| crystal | space group | system | functional | remark | ¹⁷O principal hyperfine coupling constant (smallest in magnitude) [MHz] | ¹⁷O principal hyperfine coupling constant (middle by magnitude) [MHz] | ¹⁷O principal hyperfine coupling constant (largest in magnitude) [MHz] | core contribution to the ¹⁷O Fermi contact term [MHz] |
|---|---|---|---|---|---|---|---|---|
| monoclinic HfO2 | P21/c | vacancy of Hf, charge +1, spin 1/2, about C1 symmetry, nucleus: O with 2 O at 1.41 to 1.43 Å and 1 Hf at 2.68 Å, part of the defect, 3.16 Å from the atom with the most spin | hybrid DFT (HSE06) | a lower, rearranged state exists; the state is in doubt | -1.89 | -2.19 | -3.43 | 0.22 |
| low quartz (SiO2) | - | pair made of an interstitial H atom and B on the Si site, charge -1, spin 1/2, about C1 symmetry, nucleus: O with 2 Si at 1.60 to 1.61 Å, 2.38 Å from the atom with the most spin | hybrid DFT (HSE06) | this charge is never the stable one | -21.5 | -21.6 | -32.1 | 2.14 |